DFT results

1. melt-quenched amorphous InGaZnO4 (quench rate 270 K/ps), O vacancy holding one H (charge 0; as H on metal; the missing O was bonded to 2 In and 2 Zn; nearest metals Zn at 1.7 Å, Zn at 1.7 Å, In at 2.7 Å, Ga at 3.0 Å and In at 3.2 Å): LAK on r2SCAN geometries (remark: not checked against measurements; a learned potential made the glass; the structure isn't a minimum in HSE06; it may ionize in a larger cell; this form is never the stable one in HSE06) standard deviation of the whole ESR pattern from In, Ga and H hyperfine splittings 613.6 mT, standard deviation of the whole ESR pattern from In, Ga and H hyperfine splittings (without the nucleus that adds most) 13.8 mT, participation ratio of the spin (as a share of a cell of about 170 atoms) 0.033
2. TaBr5 adsorbed on α-cristobalite SiO2(101) with 4.9 single silanols per nm², coverage 0.61 per nm², intact: r2SCAN+rVV10 shortest bond from adsorbate Ta to surface O 2.33 Å, shortest hydrogen bond (O-H···Br, from the surface's H to the acceptor) 2.48 Å, largest change in Br-Ta bond length on adsorption -0.074 Å
3. AsH3 on 1 ML CH3-capped Si(111) (one CH3 atop each top Si), coverage 0.87 per nm², intact: HSE06-D3//r2SCAN+rVV10 (remark: not checked against measurements) adsorption energy (negative if bound) -0.19 eV
4. clean Ru(0001), C atom (in C10H9Ru; bonded to 2 C and Ru, and to Ru of the surface) of reacted RuCp2 (split into C10H9Ru (on Ru) and H (on Ru)), coverage 0.99 per nm²: r2SCAN on r2SCAN+rVV10 geometries (remark: other products may be lower) Bader charge of C (ground state) -0.23 e, Bader charge of C (with the core hole, counting its charge) -1.10 e, adsorbate's gain of Bader electrons with the core hole (which overstates the charge transfer) 0.90
5. reaction 5/2 TiAl(s) + AlI3(g) → 7/4 TiAl2(s) + 3/4 TiI4(g): optB88-vdW//rev-vdW-DF2 (remark: this method missed its lab check, putting depositions too far uphill) electronic reaction energy -0.83 eV, reaction free energy with each gas at 1 bar (200 °C) -0.56 eV, reaction free energy with each gas at 1 bar (300 °C) -0.50 eV, reaction free energy with each gas at 1 bar (400 °C) -0.45 eV
6. gaseous SnMe2⁺, doublet, cation of: dimethyltin: ωB97X-D3(BJ) zero-point energy 1.930 eV
7. gaseous BH(PH3), name: hydrido(phosphine)boron: binary-encounter-Bethe (BEB) theory on Hartree-Fock orbitals with an ωB97M-V threshold (remark: not checked against measurements) peak total electron-impact ionization cross section 7.51 Å², electron energy at the peak of the ionization cross section 60 eV
8. transition state 3 for aqueous-phase rupture of the Si–N bond by NH3 in a SiF3-NHSiH3 cluster representing silicon nitride, 3 further explicit waters, etchant at 1 mol/L, associative path; at this point: Si-N forms: ωB97M-V/SMD//B3LYP-D4 Si-N Wiberg bond order (bond to the leaving group) 0.50, intrinsic atomic orbital charge on the central Si 1.98 e, intrinsic atomic orbital charge on the leaving N -0.96 e, Si-N Wiberg bond order (forming bond) 0.07
9. O2 on hydroxylated h-La2O3(0001) (10.0 OH/nm²), coverage 0.83 per nm², intact: r2SCAN+rVV10 (remark: not checked against measurements; one of several forms of this termination; the surface is metastable, as it has a lower form) adsorption energy (negative if bound) -0.23 eV
10. isolated neutral Ru–Pt diatomic system, lowest electronic state found, positive if the Pt end is positive: scalar-relativistic r2SCAN dipole moment (0.9 Å apart) -2.78 D, dipole moment (1 Å apart) -2.91 D, dipole moment (1.1 Å apart) -0.46 D, dipole moment (1.2 Å apart) -0.38 D, dipole moment (1.3 Å apart) -0.68 D, dipole moment (1.4 Å apart) -0.65 D
11. nitrided SiO2 on 4H-SiC(11-20), C atom (bonded to 3 Si at 1.78 to 1.79 Å; 0.0 Å from the defect's centre; 0.7 Å into the 4H-SiC from the interface) at a C dangling bond (backed by three Si) (charge -1; 0.7 Å into the 4H-SiC from the interface) in a stack: PBEsol ΔSCF on HSE06 geometries (remark: atoms' shifts narrowly missed their lab check; one small model of the interface) core-level C 1s binding-energy shift (relative to the same atom without the defect) -2.28 eV, initial-state part of the C 1s shift (relative to the same atom without the defect) -1.85 eV, final-state (screening) part of the C 1s shift (relative to the same atom without the defect) -0.43 eV
12. W(110) with a (2×1) overlayer of 0.5 ML O in threefold hollow sites, reaction aniline → NHPh* + H* (by N-H scission, with the H going to the surface's O), 1.13 nm² cell: r2SCAN+rVV10 (remark: not checked against measurements) reaction energy (from the separated reactants to the adsorbed products, with the surface annealed) -0.84 eV
13. RuCl2 adsorbed on Al-terminated RuAl(100): r2SCAN+rVV10//rev-vdW-DF2 (remark: the same calculation in rev-vdW-DF2 missed its lab check) formation energy (against Ru(s), HCl(g) and H2(g)) -1.82 eV
14. amorphous 4:2:3 indium-gallium-zinc oxide, O atom (bonded to 1 Ga and 3 Zn; 3.37 Å from the defect) at interstitial H (charge +1; as a hydroxyl; nearest metals Ga at 2.4 Å, Zn at 2.5 Å, In at 2.5 Å, Zn at 2.7 Å and In at 2.7 Å): r2SCAN (remark: such values missed their lab check; a learned potential made the glass) quadrupole coupling C_Q of ¹⁷O -1.51 MHz, field-gradient asymmetry η 0.44
15. [NbOF(OH)3(H2O)]⁻ dissolved in water, distorted octahedral, singlet: ωB97M-V/SMD//B3LYP-D4 with no outer waters HOMO energy -10.342 eV, LUMO energy (may be a diffuse state) 0.746 eV, continuum solvation energy -347.2 kJ/mol, dipole moment (about the center of mass) 11.31 D
16. zinc-blende GeSi (F-43m), Nb on Ge's site, ordered model, charge -1, 2 unpaired electrons: r2SCAN on-site force constant of Nb (in any direction) 14.0 eV/Å²
17. coherently strained Co on Ag(111), 1 monolayer: r2SCAN+rVV10 work function 4.61 eV, shortest distance from the first layer to substrate Ag 2.71 Å, Bader charge per atom of the first layer 0.07 e, magnitude of the top layer's Hirshfeld spin moment per atom 2.03 μB, top layer's d-band centre relative to the Fermi level -1.27 eV
18. H penetration into Cu(111), the most weakly bound atom of an adsorbed layer of 15.8 H atoms/nm² (8 per cell), with the others left on the surface, from its most stable site on the surface to that up to 2.15 Å deep, no tunneling: RPBE + harmonic transition-state theory on rescaled rev-vdW-DF2 geometries and vibrations (remark: not checked against measurements) log10 of the rate constant in s⁻¹ (200 °C) 8.4, log10 of the rate constant in s⁻¹ (300 °C) 9.3, log10 of the rate constant in s⁻¹ (400 °C) 9.9
19. dissociative (e,2e) ionization of gas-phase W(C6H6) to W⁺ and neutral C6H6: PBE0-D3(BJ)//ωB97X-D3(BJ) (remark: not checked against measurements; a ground state's spin is unsure) thermochemical threshold energy at 0 K 9.75 eV
20. amorphous Al2O3 with 7.2 OH/nm², bis(tert-butylimido)bis(dimethylamido)molybdenum adsorbed on a full inhibitor layer of aniline (bound by aniline + OH* → C6H6N* + H2O; 4.5 per nm²), less one molecule per cell,, 1.11 nm² cell: rev-vdW-DF2//r2SCAN+rVV10 (remark: not checked against measurements; crowded by its periodic images; one patch of a glass that a learned potential made; the slab has a lower form) molecular adsorption energy (negative if bound) -0.74 eV
21. TaSi2 (tantalum disilicide) (P6222), random distribution of silicon vacancies, 5.8 per 100 lattice sites, or 9% of the Si sites: PBEsol root-mean-square displacement of the atoms from their lattice sites 0.06 Å, largest principal strain against the perfect crystal at equal volume (in any cell, uncertain by up to 2 points) 0.4 %
22. a free-standing (001) film of 8 cation layers cut from polar orthorhombic (Pca21) ZrO2, polar axis c, with 2 H2O taken up on each face and 1 × (H⁺ taken off on the positive face and H⁺ added on the negative face) per 27 Å² cell: PBEsol on r2SCAN+rVV10 geometries (remark: not checked against measurements; sensitive to the arrangement of H) vacuum level at the polarization's positive face minus that at its negative face 0.56 eV
23. a 5-layer stack of MoS2 in AbA BcB AbA CaC AcA stacking, sites lettered from the bottom, anions in capitals: rev-vdW-DF2 (remark: not checked against measurements) valence band maximum relative to the vacuum above -5.451 eV, conduction band minimum relative to the vacuum above -4.545 eV
24. an extra Y atom in amorphous Ru50Ta50, relaxed from the largest voids, mean over sites: PBEsol on r2SCAN geometries (remark: the same calculation in r2SCAN missed its lab check; a learned potential made the glass; single hops understate the barrier to diffusion) barrier of the easiest single hop 2.01 eV
25. the gas-phase reaction Y(Me-amd)3 → Y(Me-amd)2 + Me-amd, Me-amd: N,N'-dimethylacetamidinato: a collision-limit estimate on ωB97M(2)//PBE0-D3(BJ) (remark: not checked against measurements) log10 of an upper bound on the high-pressure rate constant in s⁻¹ (200 °C) -33.0, log10 of an upper bound on the high-pressure rate constant in s⁻¹ (300 °C) -23.7, log10 of an upper bound on the high-pressure rate constant in s⁻¹ (400 °C) -17.2
26. hydroxylated β-Ga2O3(010) with 5.8 terminal and 5.8 bridging OH/nm², reaction O-H* + GaMe3 → O-GaMe2* + CH4 (first ligand exchange), 1.37 nm² cell: r2SCAN+rVV10 (remark: this method missed its lab check on barriers) activation barrier (from the adsorbed state) 0.77 eV, transition-state energy (relative to the separated reactants) -0.34 eV, reverse barrier (from the adsorbed products) 1.94 eV, overall barrier (largest rise from any state to a later one, desorption included) 0.77 eV
27. polar o-Hf0.5Zr0.5O2 co-doped on the cation sublattice with Al (6.25%) and Ta (6.25%), stress-free, one quasi-random Hf14Zr14Al2Ta2O64 cell, lowest unconstrained path found for polarization reversal in 32 formula units: LDA (remark: not checked against measurements) switching barrier 29.2 meV per formula unit
28. β-Si3N4(0001) with 6.0 NH2 and 6.0 NH per nm², etch step (*N)SiF3 + H2O(g) + H2O(g) → *NH + H2O(g) + SiF3(OH)(g) (H2O breaking the last Si-N back bond, with a second H2O as the proton's relay; once the site has reacted with 2 HF; the site also has a dative bond), 1.50 nm² cell: RPBE//r2SCAN+rVV10 (remark: r2SCAN+rVV10 missed its lab check on barriers; a higher saddle may lie on the way; other bonds change too; the by-product is still bonded; the reference surface relaxed to a lower form) reverse barrier (from the adsorbed products) 1.82 eV, overall barrier (largest rise from any state to a later one, desorption included) 1.38 eV
29. Al3Ti (titanium trialuminide) (I4/mmm), interstitial N, D022 structure: RPBE (remark: not checked against measurements) formation energy relative to that of N's most stable site (extreme Al-rich limit, where a native defect costs no energy) 0.00 eV, formation energy relative to that of N's most stable site (extreme Ti-rich limit, where a native defect costs no energy) 0.00 eV, formation energy relative to that of N's most stable site (chemical potentials midway between their two extremes) 0.00 eV
30. O in place of one Co atom 4.0 Å below the ferromagnetic Co(0001) surface, O relaxes off the site: rev-vdW-DF2 height of O above the clean surface's top atoms -3.95 Å, displacement of O from the lattice site 0.84 Å, distance from O to the nearest Co 1.89 Å, Bader charge of O -0.94 e, change in the slab's magnetic moment -0.8 μB, largest displacement of a host atom 0.10 Å
31. Ni(NO) adsorbed on Si-terminated NiSi2(111): rev-vdW-DF2 shortest bond from adsorbate Ni to surface Si 2.39 Å, shortest bond from adsorbate Ni to surface Ni 2.68 Å, Ni-N bond length within the adsorbate 1.70 Å, N-O bond length within the adsorbate 1.16 Å
32. HfO2 (hafnium oxide) (Pca21), interstitial Ag: HSE06 distance from the Ag atom to its nearest neighbour, O (charge +3) 1.92 Å, distance from the Ag atom to its nearest neighbour, O (charge +2) 1.99 Å, distance from the Ag atom to its nearest neighbour, O (charge +1) 2.09 Å, distance from the Ag atom to its nearest neighbour, O (charge -1) 2.27 Å